First-principles data

Crystal	Case	Functional	Remark	Dopant or impurity segregation energy, bulk Cu substitutional site as zero (negative if trapped) [eV]
Zr at the Σ13 (320)[001] STGB in fcc Cu	replacing Cu at the most compressed boundary site, coverage of one solute atom per 0.69 nm²	r²SCAN	this method missed its lab check	0.05